DFT results

We ran r2SCAN on LiYMgF6 [P312, trigonal] and found that its volume per atom is 12.0 A^3/atom.